First-principles data

We ran DFT (PBEsol) on a neutral vanadium-on-chromium antisite defect in CrMoV2 in Fm-3m, no. 225 (32-atom host supercell) and found that its density of states N(E) averaged over approximately E<sub>F</sub> ± 0.4 eV is 1.007 states/eV per atom.

When a substitutional Hf impurity at the Nb site (next to 7 Mo and 1 Nb) in cubic Mo<sub>7</sub>Nb<sub>9</sub> in Pm-3m, #221 (1 out of 18) is calculated with HSE06 hybrid DFT, the density of states N(E) averaged over approximately E<sub>F</sub> ± 0.4 eV is 0.697 states/eV per atom.

We ran r²SCAN+SOC on a neutral vacancy on the Sb sublattice in tetragonal ordered In<sub>0.25</sub>Ga<sub>0.25</sub>Al<sub>0.5</sub>Sb in P-42m, #111 (simulation box of 32 atoms) and found that its density of states N(E) averaged over approximately E<sub>F</sub> ± 0.4 eV is 0.367 states/eV per atom.

We ran r2SCAN meta-GGA on a neutral Ga vacancy (site 6 of 6) in Ga6AlAsSb6 in R3m (42-atom cell) and found that its density of states N(E) averaged over approximately E<sub>F</sub> ± 0.4 eV is 0.182 states/eV per atom.

We ran N12 on neutral antisite Pd on the Ge sublattice (4-fold site) in tetragonal AuPd<sub>4</sub>Ba<sub>2</sub>Ge<sub>3</sub> in P-4m2, #115 (simulation box of 30 atoms) and found that its density of states N(E) averaged over approximately E<sub>F</sub> ± 0.4 eV is 0.504 states/eV per atom.

We ran DFT (PBEsol) on cubic TaHfK<sub>2</sub>O<sub>6</sub> in Fm-3m, #225 and found that its density of states N(E) averaged over approximately E<sub>F</sub> ± 0.4 eV is 0.494 states/eV per atom.

We ran HSE06 hybrid DFT on a substitutional F impurity at the O site in monoclinic AuY<sub>2</sub>P<sub>2</sub>O in C2/m, #12 (1 out of 6) and found that its density of states N(E) averaged over approximately E<sub>F</sub> ± 0.4 eV is 0.117 states/eV per atom.

When MnFe4Pt4Ni in P4mm is calculated with r²SCAN+rVV10 (remark: not the ground state), the density of states N(E) averaged over approximately E<sub>F</sub> ± 0.4 eV is 0.601 states/eV per atom, the spin polarisation near the Fermi level is -51.24 % and the largest single-site spin moment (m<sub>max</sub>) is 3.852 μ_B.

When a neutral vacancy on the Pt sublattice (site 3 of 3) in monoclinic Ag<sub>3</sub>Pt<sub>5</sub> in Cm, #8 (simulation box of 32 atoms) is calculated with HSE06 hybrid DFT, the density of states N(E) averaged over approximately E<sub>F</sub> ± 0.4 eV is 0.523 states/eV per atom.

We ran DFT (PBEsol) on orthorhombic ZnPt<sub>2</sub>Ti<sub>3</sub> in Pmma, #51 and found that its density of states N(E) averaged over approximately E<sub>F</sub> ± 0.4 eV is 0.956 states/eV per atom.

When tetragonal Cu<sub>3</sub>AgSr<sub>2</sub>P<sub>4</sub> in P-4m2, #115 is calculated with r²SCAN+SOC, the density of states N(E) averaged over approximately E<sub>F</sub> ± 0.4 eV is 0.339 states/eV per atom.

When a substitutional Cu impurity at the Ag site in trigonal ZnAg<sub>6</sub>Ca<sub>2</sub> in P-3m1, #164 (1 out of 18) is calculated with HSE06 hybrid DFT, the density of states N(E) averaged over approximately E<sub>F</sub> ± 0.4 eV is 0.296 states/eV per atom.

We ran BLYP on a substitutional Au impurity at the Rh site (next to 3 Ge and 8 Zn) in hexagonal ordered RhZn<sub>2</sub>Ge<sub>0.5</sub>Si<sub>0.5</sub> in P-6m2, #187 (1 out of 8) and found that its density of states N(E) averaged over approximately E<sub>F</sub> ± 0.4 eV is 0.192 states/eV per atom.

When neutral antisite Al on the Zr sublattice in trigonal Al<sub>3</sub>PdCo<sub>2</sub>Zr<sub>3</sub> in P31m, #157 (simulation box of 27 atoms) is calculated with HSE06 hybrid DFT, the density of states N(E) averaged over approximately E<sub>F</sub> ± 0.4 eV is 0.426 states/eV per atom.

When monoclinic Sn<sub>2</sub>NbSe<sub>5</sub>S in Cm, #8 is calculated with DFT-LDA, the density of states N(E) averaged over approximately E<sub>F</sub> ± 0.4 eV is 0.309 states/eV per atom.

When neutral antisite Hf on the Co sublattice in orthorhombic CoHfSi in Pnma, #62 (simulation box of 24 atoms) is calculated with r2SCAN meta-GGA, the density of states N(E) averaged over approximately E<sub>F</sub> ± 0.4 eV is 0.631 states/eV per atom.

We ran TM on a neutral Mg-on-Sn antisite in Mg4Ag3Sn in R-3m (32-atom cell) and found that its density of states N(E) averaged over approximately E<sub>F</sub> ± 0.4 eV is 0.292 states/eV per atom.

We ran BEEF-vdW on orthorhombic Al<sub>4</sub>Ir<sub>3</sub>Ru<sub>3</sub>Ti<sub>2</sub> in Imm2, #44 and found that its density of states N(E) averaged over approximately E<sub>F</sub> ± 0.4 eV is 0.280 states/eV per atom.

When RuIn3 in Pnma is calculated with vdW-DF2, the density of states N(E) averaged over approximately E<sub>F</sub> ± 0.4 eV is 0.394 states/eV per atom.

When a neutral vacancy on the Ge sublattice in trigonal Ga<sub>3</sub>PtSr<sub>3</sub>Ge<sub>2</sub> in P31m, #157 (simulation box of 27 atoms) is calculated with r²SCAN+rVV10, the density of states N(E) averaged over approximately E<sub>F</sub> ± 0.4 eV is 0.347 states/eV per atom.

We ran r2SCAN meta-GGA on tetragonal NiPtCa<sub>2</sub>N in P4/mmm, #123 and found that its density of states N(E) averaged over approximately E<sub>F</sub> ± 0.4 eV is 0.361 states/eV per atom.

When hexagonal Rh<sub>6</sub>In<sub>3</sub>B<sub>2</sub>Sn<sub>2</sub> in P-62m, #189 is calculated with r²SCAN+SOC, the density of states N(E) averaged over approximately E<sub>F</sub> ± 0.4 eV is 0.334 states/eV per atom.

When Zr6CN in P-31c is calculated with DFT-LDA, the density of states N(E) averaged over approximately E<sub>F</sub> ± 0.4 eV is 0.911 states/eV per atom.

We ran DFT (PBEsol) on tetragonal InLa<sub>2</sub>Ca in P4/mmm, #123 and found that its density of states N(E) averaged over approximately E<sub>F</sub> ± 0.4 eV is 1.147 states/eV per atom.